Relaxed structures from a DFT study of these cases:
- C on O's site with added F near the interface of amorphous SiO2 on amorphous InGaZnO4
- C on O's site near the interface of amorphous SiO2 on amorphous InGaZnO4

They can include metastable forms and reference structures, such as a clean host or a free molecule. Learned potentials proposed many of the starting structures, and made any amorphous part.

A periodic cell (CGa20In20O149Si35Zn20, charge +6), relaxed in r2SCAN:
245
Lattice="11 0 0 0 11 0 0 0 26.3236" pbc="T T T"
Si 9.432 10.091 0.098
Zn 0.702 5.766 0.34
O 7.778 10.083 0.294
O 6.786 1.896 0.447
Zn 8.814 2.104 0.367
O 4.7 10.31 0.428
O 9.999 0.577 0.478
O 1.851 7.401 0.549
O 4.715 3.748 0.649
O 2.086 2.411 0.657
O 1.964 10.314 0.741
Ga 6.341 0.162 0.812
O 9.81 5.966 0.925
In 5.69 5.795 1.102
O 10.227 9.083 1.107
O 6.945 7.488 1.218
In 0.845 0.917 1.507
Ga 1.156 8.721 1.733
Zn 3.01 3.756 1.839
In 8.976 7.546 1.837
O 9.165 3.299 1.858
O 1.201 4.809 2.07
Ga 10.719 3.817 2.633
Zn 4.599 9.659 2.572
O 6.25 10.847 2.611
O 4.321 5.683 2.654
O 2.78 8.754 2.851
Zn 7.83 2.713 3.018
O 0.174 7.57 2.985
O 0.531 2.213 3.118
O 5.999 2.923 3.228
O 0.577 10.406 3.155
O 3.657 0.222 3.47
O 6.936 5.478 3.547
O 8.462 8.592 3.615
O 3.418 3.452 3.739
Zn 0.988 5.958 3.698
Zn 3.687 7.207 3.65
Ga 5.214 4.505 3.815
Zn 7.766 10.408 3.819
O 8.564 1.209 4.048
Ga 2.245 10.244 4.013
In 5.316 1.228 4.1
Zn 6.893 7.384 4.121
O 5.223 8.39 4.183
O 10.36 4.664 4.315
In 10.425 8.705 4.544
In 10.616 1.002 4.565
Ga 2.671 2.46 5.039
O 2.447 6.355 4.982
In 8.353 4.975 5.126
O 1.701 0.915 5.297
O 6.539 0.018 5.386
O 1.751 9.246 5.51
O 9.865 10.324 5.647
O 7.216 3.327 5.745
O 4.952 5.057 5.682
Zn 5.418 9.448 5.789
O 4.368 2.119 5.892
O 7.766 6.831 5.868
O 0.015 7.286 6.033
Zn 10.872 3.886 6.178
In 7.965 1.42 6.279
O 10.066 2.083 6.332
O 1.869 3.693 6.322
Ga 3.178 5.121 6.337
Ga 1.819 7.607 6.364
Ga 5.638 3.589 6.78
O 4.013 10.361 6.893
Zn 6.25 6.475 6.968
O 9.477 4.937 7.091
In 1.821 10.735 7.054
Ga 9.885 6.71 7.361
Ga 4.552 1.044 7.494
O 2.789 6.494 7.524
O 5.868 8.396 7.454
Zn 9.781 10.048 7.544
O 6.146 1.96 7.724
O 3.928 3.987 7.899
O 9.119 8.262 7.947
O 6.413 4.871 8.096
O 7.863 10.746 8.066
O 2.785 1.329 8.246
O 2.039 8.829 8.248
O 0.217 0.034 8.342
Zn 10.383 1.817 8.318
Ga 7.431 8.939 8.266
Ga 2.33 3.13 8.363
O 8.527 2.29 8.643
O 0.128 6.37 8.822
In 4.139 9.4 8.814
O 0.533 3.361 8.861
Ga 7.753 3.929 8.965
O 5.103 0.273 9.307
Ga 7.023 1.062 9.254
In 2.029 6.992 9.417
Zn 4.884 3.967 9.718
Ga 10.656 4.813 9.653
O 4.955 7.706 9.749
O 8.771 5.204 9.922
Zn 0.911 9.806 9.935
O 7.5 8.474 10.066
O 3.159 3.092 10.262
O 6.575 3.145 10.26
O 3.988 5.806 10.323
C 4.972 6.622 10.325
In 3.381 1.042 10.542
O 2.802 10.078 10.473
Ga 8.056 6.799 10.584
O 10.403 10.546 10.875
O 7.484 0.505 10.989
O 6.061 6.253 11.075
O 1.446 8.038 11.125
O 0.521 4.97 11.3
In 8.561 9.738 11.431
O 9.602 2.564 11.57
Zn 1.953 3.611 11.661
O 9.167 7.444 11.865
Ga 10.64 1.041 11.97
O 1.394 1.696 12.05
In 7.563 2.331 12.026
O 3.966 0.378 12.429
O 4.776 8.399 12.367
In 0.3 6.9 12.466
In 2.854 9.333 12.614
Zn 10.473 3.883 12.7
O 5.682 2.526 12.929
Ga 5.24 6.7 12.851
O 4.321 5.215 13.253
O 7.64 9.353 13.362
O 9.876 10.97 13.395
Si 4.91 1.175 13.456
O 2.157 6.771 13.501
O 2.103 4.015 13.588
O 10.164 5.516 13.673
Zn 8.77 7.849 13.815
O 10.65 8.42 13.828
Ga 5.751 9.264 13.769
O 1.423 10.432 13.791
O 6.005 0.121 13.978
Si 2.821 5.415 13.996
O 10.772 2.561 14.132
O 8.171 2.056 14.161
Si 10.919 9.962 14.218
Zn 7.954 0.116 14.345
In 1.79 1.809 14.253
O 6.304 7.284 14.252
O 3.967 1.883 14.591
O 4.04 9.292 14.624
In 5.054 3.668 14.757
Si 9.447 2.526 15.081
O 6.585 4.844 15.165
Si 9.774 5.44 15.249
O 8.548 6.587 15.356
O 3.381 5.37 15.545
Si 6.895 6.352 15.512
O 9.152 4.019 15.621
O 10.448 10.12 15.767
O 0.039 5.763 16.16
Si 4.005 9.579 16.239
O 9.692 1.564 16.341
O 1.749 1.871 16.252
O 5.443 10.289 16.496
O 7.94 10.738 16.455
O 2.749 10.459 16.672
Si 9.56 0.018 16.781
O 4.435 3.615 16.941
O 6.439 6.992 16.888
Si 3.479 4.97 17.143
O 4.092 8.202 17.06
Si 6.552 0.071 17.339
O 6.22 1.67 17.303
Si 2.358 0.895 17.361
O 1.992 4.755 17.675
Si 0.523 5.48 17.69
Si 5.176 7.325 17.881
Si 4.947 2.425 18.007
O 3.716 1.419 18.106
O 4.362 5.929 18.078
O 0.64 6.949 18.326
O 9.888 10.713 18.301
O 1.294 0.687 18.535
O 10.479 4.529 18.453
O 6.66 10.534 18.843
Si 10.859 0.642 19.249
O 5.839 8.034 19.174
O 10.067 2.044 19.304
O 5.386 3.129 19.371
O 2.683 8.036 19.614
Si 10.333 3.563 19.755
Si 1.219 7.359 19.772
Si 5.96 9.514 19.909
O 4.421 9.905 20.212
O 3.193 4.037 20.441
O 0.247 8.415 20.502
O 0.709 3.523 20.588
O 0.091 0.022 20.701
Si 4.772 3.864 20.686
O 9.112 4.108 20.678
O 1.38 6.024 20.651
Si 3.409 8.813 20.845
O 5.379 5.361 20.855
Si 1.818 4.548 21.107
O 6.718 9.598 21.32
Si 0.675 9.697 21.409
O 4.173 7.675 21.739
O 2.277 9.63 21.657
O 5.04 2.974 22.003
Si 5.103 6.391 22.079
Si 8.876 3.913 22.262
O 6.549 6.921 22.535
O 7.601 2.989 22.565
O 1.968 4.614 22.717
O 6.154 0.781 22.834
O 8.985 7.983 22.847
Si 6.85 10.32 22.792
O 10.262 3.349 22.881
O 0.004 9.651 22.859
Si 6.168 2.378 22.994
O 8.457 10.562 22.971
O 8.638 5.338 23.058
Si 7.968 6.813 23.247
O 4.434 5.497 23.279
Si 9.518 9.424 23.379
Si 3.019 4.968 23.879
O 6.251 9.437 24.001
Si 10.69 3.346 24.436
O 5.814 2.811 24.537
O 0.83 2.221 24.704
O 3.085 3.598 24.777
O 2.534 6.237 24.796
O 7.775 6.862 24.877
O 9.678 9.454 24.988
O 0.037 4.809 25.083
O 3.075 9.008 25.132
O 3.08 0.824 25.173
O 9.232 3.086 25.165
Si 2.322 2.284 25.354
In 8.848 5.16 25.62
Si 3.042 7.476 25.718
In 6.441 8.346 25.666
Si 3.21 10.404 25.966
Si 5.973 3.21 26.091
O 4.598 7.202 26.182
O 6.971 4.504 26.309

A periodic cell (CGa20In20O149Si35Zn20, charge +6), relaxed in HSE06:
245
Lattice="11 0 0 0 11 0 0 0 26.3236" pbc="T T T"
Si 9.362 10.058 0.071
Zn 8.753 2.08 0.308
Zn 0.665 5.767 0.297
O 7.71 10.059 0.257
O 9.933 0.55 0.41
O 6.731 1.871 0.442
O 4.617 10.357 0.444
O 1.84 7.392 0.527
O 2.023 2.357 0.64
O 4.661 3.724 0.645
O 1.897 10.3 0.728
Ga 6.283 0.134 0.806
O 9.782 5.983 0.935
In 5.605 5.782 1.044
O 6.945 7.413 1.099
O 10.159 9.088 1.108
In 0.748 0.888 1.472
Ga 1.16 8.71 1.718
O 9.115 3.304 1.784
Zn 2.959 3.657 1.841
In 8.915 7.551 1.824
O 1.159 4.772 2.008
Ga 10.658 3.811 2.584
Zn 4.582 9.699 2.628
O 6.227 10.859 2.616
O 4.373 5.726 2.677
O 2.775 8.782 2.85
Zn 7.816 2.73 2.993
O 0.175 7.609 2.972
O 0.429 2.191 3.051
O 0.548 10.423 3.167
O 5.992 2.947 3.264
O 3.662 0.233 3.54
O 6.953 5.512 3.622
Zn 0.946 5.942 3.6
O 8.409 8.593 3.595
O 3.419 3.431 3.722
Zn 3.707 7.242 3.659
Ga 5.223 4.537 3.842
Zn 7.736 10.444 3.851
Ga 2.216 10.275 4.007
O 8.537 1.25 4.053
In 5.304 1.262 4.133
Zn 6.859 7.4 4.217
O 10.321 4.683 4.253
O 5.206 8.428 4.289
In 10.361 8.762 4.479
In 10.595 1.038 4.574
O 2.405 6.338 4.891
Ga 2.683 2.52 5.087
In 8.34 5.037 5.172
O 1.686 0.979 5.299
O 6.534 0.065 5.427
O 1.775 9.302 5.526
O 9.806 10.356 5.607
O 4.903 5.07 5.705
O 7.193 3.392 5.761
O 4.369 2.174 5.939
Zn 5.435 9.474 5.912
O 7.701 6.871 5.969
O 10.917 7.375 5.99
Zn 10.895 3.951 6.114
Ga 1.738 7.59 6.147
In 7.951 1.515 6.268
O 10.041 2.162 6.287
O 1.874 3.761 6.313
Ga 3.147 5.2 6.391
Ga 5.629 3.628 6.798
O 9.507 5.001 7.023
O 4.037 10.407 6.97
Zn 6.247 6.51 7.133
In 1.851 10.807 7.051
O 2.648 6.655 7.445
Ga 9.854 6.765 7.376
Ga 4.573 1.085 7.541
Zn 9.712 10.098 7.519
O 6.153 1.995 7.748
O 5.816 8.406 7.69
O 3.884 4.161 7.963
O 9.114 8.299 8.025
O 6.427 4.844 8.144
O 0.18 0.134 8.233
O 7.832 10.691 8.189
O 2.83 1.406 8.294
Zn 10.411 1.915 8.271
O 2.016 9.098 8.378
Ga 2.386 3.195 8.471
Ga 7.432 8.894 8.476
O 8.537 2.295 8.601
O 0.115 6.392 8.809
O 0.587 3.407 8.909
In 4.15 9.457 8.903
Ga 7.799 3.929 9.018
Ga 7.065 1.074 9.296
In 1.862 7.28 9.346
O 5.146 0.313 9.371
Zn 4.999 4.187 9.721
Ga 10.729 4.852 9.717
O 4.057 7.494 9.802
O 8.867 5.186 9.912
Zn 0.96 10.096 9.886
O 7.406 8.305 10.233
O 6.633 3.125 10.286
O 3.277 3.195 10.327
In 3.551 1.153 10.617
O 2.83 10.246 10.551
O 5.132 5.874 10.85
Ga 8.263 6.729 10.842
C 4.653 7.042 10.839
O 10.443 10.689 10.849
O 7.567 0.504 11.033
O 1.616 8.101 11.252
O 0.584 5.009 11.361
In 8.661 9.716 11.41
O 9.656 2.617 11.622
O 9.61 7.706 11.612
Zn 2.006 3.651 11.717
O 4.776 7.742 11.914
Ga 10.695 1.105 12.013
In 7.621 2.363 12.035
O 1.462 1.736 12.125
O 7.486 6.196 12.418
O 4.1 0.349 12.462
In 0.462 6.965 12.554
In 2.847 9.413 12.565
Zn 10.471 3.964 12.75
O 5.762 2.502 12.983
Ga 5.784 6.344 12.952
O 4.476 5.16 13.398
O 7.713 9.254 13.391
O 9.948 10.944 13.387
Si 5.016 1.145 13.509
O 2.229 4.01 13.64
O 2.269 6.735 13.576
Zn 8.775 7.582 13.574
O 10.157 5.614 13.7
O 1.455 10.389 13.818
O 10.65 8.377 13.924
O 6.137 0.129 14.041
O 8.246 2.07 14.147
Si 2.963 5.404 14.057
Zn 8.116 0.12 14.243
O 10.826 2.612 14.173
Ga 6.033 9.265 14.249
Si 10.955 9.915 14.244
In 1.848 1.871 14.281
O 4.122 9.172 14.428
O 6.175 7.368 14.549
O 4.047 1.835 14.632
In 5.133 3.615 14.83
Si 9.487 2.549 15.098
O 6.589 4.893 15.211
Si 9.77 5.478 15.28
O 8.553 6.607 15.434
O 9.166 4.038 15.62
O 3.415 5.336 15.63
Si 6.927 6.368 15.662
O 10.506 10.159 15.786
Si 4.037 9.383 16.086
O 0.054 5.745 16.178
O 1.758 1.726 16.261
O 5.597 9.973 16.264
O 9.674 1.565 16.353
O 7.967 10.697 16.413
O 2.901 10.365 16.557
Si 9.568 0.013 16.777
O 4.409 3.525 16.993
O 4.132 8.047 16.955
O 6.509 6.863 17.108
O 6.09 1.494 17.205
Si 3.462 4.89 17.194
Si 6.543 10.929 17.226
Si 2.38 0.724 17.324
O 1.966 4.683 17.698
Si 0.517 5.441 17.702
Si 5.151 7.223 17.933
Si 4.898 2.294 18.013
O 3.666 1.297 18.143
O 4.317 5.851 18.152
O 0.636 6.907 18.342
O 9.825 10.662 18.302
O 1.309 0.343 18.442
O 10.459 4.5 18.454
O 6.537 10.411 18.73
Si 10.905 0.503 19.207
O 10.257 1.967 19.194
O 5.708 7.988 19.235
O 5.373 2.976 19.378
O 2.655 8.07 19.591
Si 10.351 3.477 19.711
Si 1.228 7.325 19.774
Si 5.896 9.479 19.907
O 4.387 9.898 20.286
O 3.174 3.914 20.429
O 0.236 8.329 20.548
O 0.676 3.531 20.608
O 9.05 3.871 20.588
O 1.485 5.994 20.624
Si 4.753 3.753 20.676
O 0.114 10.939 20.683
O 5.344 5.256 20.843
Si 3.382 8.772 20.865
Si 1.831 4.505 21.095
O 6.731 9.62 21.265
Si 0.661 9.623 21.437
O 4.132 7.59 21.705
O 2.254 9.546 21.715
O 5.007 2.892 22.007
Si 5.075 6.317 22.044
Si 8.834 3.832 22.184
O 6.515 6.882 22.464
O 7.559 2.945 22.578
O 1.964 4.584 22.702
O 10.213 3.307 22.849
O 8.631 5.319 22.814
O 8.94 7.959 22.794
Si 6.837 10.286 22.765
O 6.13 0.733 22.868
O 10.967 9.617 22.875
Si 6.135 2.329 23.01
O 8.436 10.533 22.964
Si 7.956 6.742 23.133
O 4.419 5.451 23.272
Si 9.475 9.376 23.366
Si 2.997 4.947 23.87
O 6.236 9.363 23.939
Si 10.625 3.365 24.401
O 5.765 2.776 24.542
O 0.762 2.246 24.697
O 3.028 3.589 24.788
O 2.511 6.234 24.763
O 7.762 6.74 24.765
O 10.956 4.832 25.041
O 9.596 9.371 24.979
O 2.993 0.807 25.142
O 9.171 3.113 25.137
O 3.038 9.013 25.125
Si 2.254 2.27 25.338
In 6.47 8.258 25.568
In 8.796 5.141 25.68
Si 3.016 7.475 25.683
Si 3.153 10.407 25.962
Si 5.918 3.182 26.094
O 4.575 7.195 26.123
O 6.904 4.481 26.309

A periodic cell (CGa20In20O149Si35Zn20, charge +6), relaxed in HSE06:
245
Lattice="11 0 0 0 11 0 0 0 26.3236" pbc="T T T"
Si 9.331 9.978 0.089
O 7.675 9.985 0.246
O 6.708 1.824 0.292
Zn 8.75 2.026 0.253
Zn 0.639 5.681 0.332
O 9.889 0.475 0.426
O 4.554 10.293 0.38
O 1.765 7.335 0.522
O 1.941 2.285 0.587
O 4.619 3.665 0.556
Ga 6.23 0.103 0.661
O 1.859 10.239 0.717
In 5.499 5.72 0.961
O 9.761 5.93 0.956
O 6.849 7.356 1.1
O 10.1 9 1.133
In 0.704 0.81 1.475
O 9.207 3.229 1.731
Ga 1.094 8.639 1.741
Zn 2.978 3.493 1.826
In 8.825 7.452 1.855
O 1.224 4.685 2.034
Zn 4.599 9.563 2.507
O 6.131 10.916 2.471
Ga 10.734 3.696 2.597
O 4.492 5.562 2.751
O 2.77 8.656 2.789
Zn 7.949 2.622 2.982
O 0.143 7.526 3.013
O 0.45 2.069 3.088
O 6.133 3.033 3.115
O 0.589 10.314 3.152
O 3.43 2.715 3.544
O 7.277 5.626 3.615
Zn 0.944 5.878 3.633
Zn 3.715 7.118 3.628
O 8.413 8.612 3.572
Zn 7.645 10.427 3.676
Ga 5.694 4.658 3.838
In 5.169 1.406 3.893
O 3.871 10.793 3.932
O 8.652 1.111 3.952
Ga 2.217 10.092 4.025
O 5.229 8.308 4.158
O 10.421 4.574 4.27
Zn 6.945 7.479 4.328
In 10.34 8.661 4.543
In 10.669 0.897 4.638
O 2.445 6.225 4.896
Ga 2.707 2.316 5.149
O 6.475 0.114 5.176
In 8.533 5.017 5.222
O 1.695 0.802 5.399
Zn 4.995 9.786 5.396
O 1.767 9.151 5.529
O 7.251 3.356 5.592
O 5.04 4.978 5.639
O 9.849 10.249 5.695
O 4.409 2.055 5.981
O 7.791 6.862 5.999
O 10.939 7.205 5.988
In 7.933 1.397 6.06
Zn 10.97 3.835 6.145
Ga 1.755 7.479 6.21
O 9.988 2.098 6.264
O 1.945 3.667 6.253
Ga 3.256 5.111 6.335
Ga 5.679 3.375 6.723
Zn 6.371 6.09 6.927
O 4.06 10.265 6.967
O 9.615 4.924 7.083
In 1.984 10.584 7.173
O 2.847 6.597 7.402
Ga 10.049 6.67 7.514
Ga 4.703 0.813 7.648
O 6.329 1.763 7.607
Zn 9.878 9.975 7.618
O 3.971 4.034 7.844
O 6.539 4.54 8.031
Zn 10.442 1.85 8.229
O 9.211 8.145 8.195
O 7.925 10.511 8.175
O 0.278 0.151 8.276
O 6.036 7.487 8.317
O 1.456 8.872 8.296
Ga 2.463 3.148 8.424
O 2.959 1.331 8.469
Ga 7.543 8.77 8.572
O 8.644 2.22 8.796
O 0.379 6.277 8.813
O 0.654 3.337 8.861
Ga 7.894 3.866 9.076
C 5.014 7.3 9.129
Ga 7.225 0.969 9.245
In 2.188 7.27 9.304
O 5.427 0.255 9.358
O 4.277 8.309 9.394
Zn 5.08 4.158 9.632
O 4.691 6.191 9.598
Ga 10.817 4.792 9.683
O 8.947 5.224 9.873
Zn 0.948 9.843 9.923
O 6.658 3.168 10.312
O 3.25 3.337 10.304
O 7.379 8.468 10.383
In 2.995 1.251 10.678
In 4.93 9.88 10.715
Ga 8.155 6.694 10.852
O 2.75 10.2 10.915
O 10.498 10.599 10.896
O 7.587 0.483 11.082
O 1.618 7.928 11.209
O 0.553 4.982 11.379
In 8.703 9.752 11.533
O 9.693 2.608 11.628
O 6.812 5.907 11.718
Zn 2.148 3.88 11.752
O 9.385 7.613 11.848
O 4.517 0.676 11.989
Ga 10.693 1.087 11.97
In 7.663 2.403 11.999
O 1.45 1.824 12.097
O 4.928 8.523 12.325
In 0.325 6.893 12.449
Ga 5.575 6.712 12.68
Zn 10.558 3.912 12.769
In 2.657 9.023 12.857
O 5.931 2.679 13.109
O 4.328 5.464 13.17
Si 5.072 1.315 13.342
O 9.952 0.004 13.385
O 7.699 9.386 13.474
O 2.14 4.266 13.642
O 10.144 5.576 13.678
O 2.171 7.005 13.655
Zn 8.896 7.917 13.87
O 10.779 8.482 13.858
Ga 5.797 9.273 13.925
O 1.471 10.516 13.909
O 5.972 0.157 14.008
Si 2.916 5.637 14.019
O 8.295 2.038 14.165
O 10.865 2.621 14.222
In 1.812 1.813 14.318
O 3.927 1.99 14.295
Si 10.955 10.028 14.265
Zn 7.951 0.164 14.37
O 6.207 7.399 14.354
O 4.011 9.277 14.63
In 5.037 3.804 14.687
Si 9.504 2.547 15.123
Si 9.742 5.479 15.247
O 6.531 4.948 15.267
O 8.528 6.636 15.345
O 3.514 5.491 15.541
O 9.15 4.045 15.613
Si 6.87 6.454 15.55
O 10.402 10.148 15.783
O 0.004 5.827 16.149
O 1.851 1.891 16.301
Si 4.006 9.561 16.258
O 9.729 1.59 16.392
O 5.47 10.248 16.461
O 7.931 10.786 16.506
O 2.785 10.466 16.71
Si 9.546 0.046 16.82
O 4.393 3.606 16.887
O 6.498 7.092 16.956
Si 3.52 5.013 17.121
O 4.098 8.197 17.09
O 6.18 1.664 17.294
Si 6.523 0.072 17.354
Si 2.39 0.892 17.414
O 2.012 4.854 17.595
Si 0.52 5.52 17.658
Si 5.201 7.34 17.915
Si 4.931 2.456 17.985
O 4.428 5.92 18.08
O 3.729 1.428 18.171
O 0.59 6.971 18.335
O 9.895 10.685 18.321
O 10.516 4.506 18.389
O 1.304 0.646 18.552
O 6.571 10.541 18.86
O 10.084 2.018 19.249
O 5.803 8.041 19.233
Si 10.868 0.617 19.258
O 5.372 3.214 19.314
O 2.626 8.033 19.648
Si 10.332 3.541 19.682
Si 1.158 7.364 19.788
Si 5.906 9.522 19.948
O 4.369 9.886 20.276
O 3.163 4.093 20.397
O 0.692 3.504 20.536
O 0.192 8.418 20.52
Si 4.737 3.89 20.648
O 9.075 4.057 20.558
O 1.301 6.017 20.646
O 0.081 0.025 20.722
O 5.359 5.366 20.889
Si 3.35 8.792 20.888
Si 1.773 4.545 21.071
O 6.688 9.605 21.342
Si 0.626 9.689 21.437
O 2.22 9.604 21.703
O 4.09 7.641 21.776
O 4.974 2.932 21.917
Si 8.807 3.893 22.138
Si 5.029 6.369 22.119
O 7.533 2.97 22.445
O 6.44 6.934 22.63
O 1.897 4.571 22.677
O 6.101 0.774 22.825
O 10.177 3.342 22.8
O 8.566 5.338 22.842
O 8.895 7.979 22.791
Si 6.795 10.317 22.816
Si 6.111 2.372 22.916
O 10.929 9.643 22.872
O 8.395 10.548 23.034
Si 7.929 6.766 23.186
O 4.343 5.439 23.281
Si 9.448 9.384 23.384
Si 2.925 4.899 23.858
O 6.168 9.461 24.03
O 5.746 2.847 24.438
Si 10.568 3.327 24.36
O 0.689 2.185 24.63
O 2.957 3.517 24.737
O 2.427 6.162 24.773
O 7.798 6.764 24.821
O 9.606 9.326 24.989
O 2.916 0.739 25.089
O 9.104 3.068 25.069
O 10.917 4.764 25.059
O 2.943 8.946 25.083
Si 2.174 2.201 25.287
In 6.428 8.227 25.571
In 8.783 5.097 25.695
Si 2.924 7.422 25.67
Si 3.076 10.342 25.914
Si 5.9 3.159 26.008
O 4.49 7.156 26.106
O 6.873 4.456 26.281

A periodic cell (CGa20In20O149Si35Zn20, charge +5, net moment 1 μB), relaxed in HSE06:
245
Lattice="11 0 0 0 11 0 0 0 26.3236" pbc="T T T"
Si 9.377 10.079 0.104
O 7.721 10.054 0.249
O 6.727 1.866 0.378
Zn 0.617 5.718 0.403
O 4.671 10.277 0.351
O 9.934 0.562 0.502
Zn 8.757 2.136 0.478
O 1.793 7.356 0.51
O 4.659 3.714 0.621
O 2.021 2.337 0.659
O 1.936 10.263 0.743
Ga 6.289 0.144 0.761
O 9.712 5.963 0.9
In 5.568 5.761 1.02
O 10.137 9.073 1.135
O 6.832 7.455 1.167
In 0.788 0.831 1.52
In 8.85 7.539 1.756
Ga 1.195 8.653 1.756
Zn 2.958 3.629 1.882
O 9.13 3.237 2.014
O 1.169 4.74 2.094
Zn 4.652 9.573 2.597
O 6.241 10.806 2.555
Ga 10.735 3.711 2.702
O 4.386 5.649 2.689
O 2.85 8.672 2.808
O 0.217 7.524 2.961
O 0.524 2.095 3.133
O 6.041 2.863 3.201
O 0.636 10.317 3.184
Zn 7.905 2.629 3.325
O 3.7 0.153 3.421
O 8.421 8.527 3.572
O 3.477 3.307 3.734
O 7 5.418 3.675
Zn 3.71 7.148 3.73
Ga 5.262 4.443 3.81
Zn 0.969 5.908 3.777
Zn 7.722 10.348 3.762
Ga 2.318 10.171 3.993
O 8.699 1.006 4.112
In 5.294 1.202 4.065
Zn 6.905 7.297 4.212
O 5.259 8.328 4.26
O 10.436 4.582 4.359
In 10.356 8.647 4.451
In 10.766 0.904 4.682
O 2.476 6.297 5.026
Ga 2.768 2.497 5.182
In 8.456 4.952 5.178
O 1.831 0.922 5.406
O 6.524 10.964 5.35
O 2.143 9.266 5.54
O 7.418 3.146 5.561
O 4.978 4.911 5.683
O 10.069 10.194 5.725
O 4.5 2.094 5.936
O 7.901 6.835 5.92
O 0.014 7.212 5.871
Zn 5.424 9.392 5.853
Zn 10.974 3.815 6.23
In 8.089 1.213 6.273
Ga 1.792 7.65 6.312
O 10.125 2.025 6.369
O 1.982 3.739 6.415
Ga 3.289 5.242 6.515
Ga 5.88 3.498 6.622
O 9.566 4.895 7.054
Zn 6.492 6.463 7.142
O 4.209 10.269 7.131
In 2.08 10.7 7.18
Ga 9.99 6.656 7.319
Ga 4.743 1.011 7.53
O 2.941 6.799 7.531
O 6.083 8.355 7.606
Zn 10.392 9.739 7.574
O 6.313 1.951 7.706
O 6.642 4.714 7.874
O 1.235 8.796 7.898
O 9.305 8.197 8.035
O 7.999 10.781 8.044
O 3.905 4.224 8.089
O 3.023 1.433 8.25
Ga 7.708 8.982 8.313
O 0.432 0.183 8.394
Zn 10.452 1.818 8.374
Ga 2.417 3.19 8.464
O 0.264 6.258 8.713
O 8.644 2.327 8.795
O 0.625 3.357 8.965
Ga 7.872 3.967 9.027
In 4.732 9.292 9.034
Ga 7.241 1.058 9.268
In 1.805 7.437 9.326
O 5.37 0.292 9.378
Zn 4.979 3.962 9.704
Ga 10.749 4.832 9.715
O 2.929 10.034 9.828
O 8.883 5.303 9.858
O 5.608 6.273 9.852
C 4.55 6.837 9.953
O 7.43 8.505 10.094
Zn 0.941 10.103 10.089
O 6.655 3.325 10.323
In 3.565 0.952 10.419
O 3.288 3.043 10.361
O 3.447 6.517 10.379
Ga 8.129 6.824 10.738
O 10.351 10.78 10.843
O 7.576 0.582 11.044
O 1.436 8.361 11.236
O 0.57 5.048 11.364
In 8.613 9.781 11.449
O 9.486 7.728 11.584
O 9.583 2.711 11.67
Zn 2.016 3.601 11.692
Ga 10.563 1.167 12.046
In 7.561 2.429 12.049
O 1.339 1.739 12.143
O 7.229 6.315 12.242
O 3.922 0.288 12.33
In 0.3 7.006 12.447
O 4.803 8.316 12.365
Zn 10.539 3.985 12.784
O 5.642 2.476 12.876
Ga 5.578 6.668 12.856
In 2.792 8.994 12.916
O 4.363 5.325 13.169
O 7.614 9.294 13.315
Si 4.847 1.118 13.366
O 9.838 10.953 13.392
O 2.184 6.914 13.499
Zn 8.623 7.618 13.547
O 2.123 4.163 13.572
O 10.096 5.64 13.667
Ga 5.733 9.22 13.77
O 1.362 10.343 13.842
O 5.939 0.081 13.931
Si 2.892 5.534 13.935
O 10.533 8.379 13.894
O 8.139 2.024 14.165
O 10.749 2.583 14.174
Si 10.834 9.915 14.238
Zn 7.903 0.072 14.304
In 1.736 1.706 14.251
O 3.898 1.876 14.468
O 6.089 7.424 14.541
In 5.003 3.674 14.623
O 3.989 9.301 14.663
Si 9.396 2.541 15.08
O 6.452 4.904 15.157
Si 9.673 5.5 15.235
O 8.441 6.605 15.346
O 3.4 5.475 15.499
O 9.079 4.05 15.552
Si 6.807 6.384 15.598
O 10.386 10.157 15.781
O 1.722 1.774 16.233
O 10.923 5.793 16.174
Si 3.994 9.563 16.279
O 9.628 1.605 16.364
O 5.393 10.344 16.481
O 7.886 10.767 16.471
Si 9.5 0.053 16.783
O 2.726 10.389 16.777
O 4.369 3.617 16.863
Si 3.44 4.99 17.069
O 6.48 6.85 17.083
O 4.165 8.188 17.077
Si 6.503 0.091 17.345
O 6.179 1.688 17.322
Si 2.325 0.856 17.382
O 1.938 4.753 17.557
Si 0.475 5.473 17.662
Si 5.167 7.268 17.947
Si 4.888 2.458 17.958
O 3.674 1.438 18.093
O 4.271 5.913 18.087
O 0.627 6.925 18.331
O 9.844 10.733 18.298
O 10.462 4.517 18.461
O 1.258 0.705 18.563
O 6.582 10.511 18.836
Si 10.816 0.64 19.253
O 10.021 2.039 19.326
O 5.318 3.181 19.314
O 5.776 8.006 19.252
O 2.648 8.019 19.64
Si 10.291 3.558 19.759
Si 1.188 7.335 19.778
Si 5.909 9.505 19.926
O 4.377 9.892 20.264
O 3.132 4.013 20.437
O 0.208 8.389 20.498
O 0.653 3.508 20.607
Si 4.714 3.861 20.654
O 9.075 4.108 20.686
O 1.34 6.006 20.663
O 0.04 10.996 20.696
O 5.303 5.36 20.848
Si 3.362 8.795 20.875
Si 1.768 4.528 21.109
O 6.699 9.614 21.316
Si 0.623 9.674 21.403
O 2.22 9.612 21.668
O 4.107 7.656 21.78
O 5.01 2.947 21.945
Si 5.038 6.367 22.088
Si 8.828 3.909 22.265
O 6.488 6.891 22.534
O 7.548 2.997 22.56
O 1.915 4.572 22.712
O 6.12 0.779 22.834
O 10.948 9.626 22.848
Si 6.812 10.32 22.79
O 10.186 3.329 22.916
O 8.92 7.982 22.858
Si 6.117 2.376 22.971
O 8.413 10.555 22.998
O 8.593 5.338 23.053
Si 7.91 6.806 23.242
O 4.377 5.448 23.273
Si 9.473 9.415 23.394
Si 2.957 4.931 23.873
O 6.197 9.424 23.975
O 5.738 2.819 24.5
Si 10.62 3.325 24.469
O 0.759 2.197 24.713
O 2.466 6.222 24.739
O 3.003 3.57 24.786
O 7.709 6.852 24.866
O 9.669 9.454 24.995
O 10.974 4.787 25.101
O 3.001 8.985 25.103
O 3.003 0.789 25.157
O 9.181 3.068 25.226
Si 2.25 2.247 25.358
In 8.781 5.147 25.599
In 6.353 8.331 25.631
Si 2.961 7.449 25.67
Si 3.162 10.371 25.948
Si 5.919 3.184 26.063
O 4.52 7.169 26.116
O 6.901 4.489 26.276
